Calculated properties

Q: What does r²SCAN+rVV10 give for WF6 adsorbed on a full inhibitor layer of acetic acid (bound by AcOH + NH2* → C2H3O2* + NH3; 4.3 per nm²), less one molecule per cell, on amorphous Si₃N₄ with surface densities of 4.3 NH₂ and 4.3 NH per nm² (surface cell area 1.16 nm²) (remark: one patch of a glass that a learned potential made; the slab has a lower form)?
A: The minimum W(molecule)–N(surface) distance is 2.24 Å, the precursor W height relative to the top of the undisturbed layer (highest heavy atom) is -0.9 Å and the q_Bader of the adsorbed molecule is -0.32 e.